First-principles data

intermetallic Ru<sub>2</sub>Al<sub>3</sub> (space group I4/mmm, No. 139), P at an interstitial site (P<sub>i</sub>), under 1 bar of P2, if no compound forms; PBEsol on rescaled r2SCAN geometries (remark: not checked against measurements); base-10 logarithm of the solid solubility of phosphorus at 100 °C in atoms per matrix atom -21.5; base-10 logarithm of the solid solubility of phosphorus at 400 °C in atoms per matrix atom -14.4; base-10 logarithm of the solid solubility of phosphorus at 800 °C in atoms per matrix atom -11.0
Pt (platinum) (space group Fm-3m, No. 225), P at an interstitial site (P<sub>i</sub>), under 1 bar of P2, if no compound forms; r2SCAN+rVV10 on rescaled r2SCAN geometries (remark: not checked against measurements; run without spin, though r2SCAN would give the crystal moments); base-10 logarithm of the solid solubility of phosphorus at 800 °C in atoms per matrix atom -2.8
titanium aluminum nitride (TiAlN<sub>2</sub>) (space group I4<sub>1</sub>/amd, No. 141), P at an interstitial site (P<sub>i</sub>), P takes a site of N and pushes that atom out, under 1 bar of P2, if no compound forms; r2SCAN+rVV10 on rescaled r2SCAN geometries (remark: not checked against measurements; the small cell strains the interstitial, raising its energy); base-10 logarithm of the solid solubility of phosphorus at 100 °C in atoms per matrix atom -94.7; base-10 logarithm of the solid solubility of phosphorus at 400 °C in atoms per matrix atom -54.7; base-10 logarithm of the solid solubility of phosphorus at 800 °C in atoms per matrix atom -36.1
Al (aluminum) (space group Fm-3m, No. 225), P–vacancy complex, vacancies in equilibrium, under 1 bar each of PH3 and H2, if no compound forms; DFT-r2SCAN (remark: not checked against measurements; beyond the dilute limit, so only a formal value); base-10 logarithm of the solid solubility of phosphorus at 800 °C in atoms per matrix atom -0.2